At the DFT (PBE) level, Al1 Ga1 O3 (Cm, no. 8) (-0.5% equibiaxial strain in (001)) shows a mean electron effective mass of 0.31 electron masses. According to DFT-LDA, ordered Si0.5Sn0.5 (P3m1, no. 156) (-1.5% equibiaxial strain in (0001), other strain components zero) has a mean electron effective mass of 0.20 electron masses. At the DFT-LDA level, ordered In0.75Al0.25P0.75Sb0.25 (Amm2, no. 38) (remark: doubtful: the gap is so narrow that the bands may be inverted) shows a mean electron effective mass of 0.05 electron masses. At the PBE+D3(BJ) level, 3R-MoSSe (R3m) (+2% biaxial strain in the (0001) plane) (remark: doubtful) shows a mean electron effective mass of 0.70 electron masses.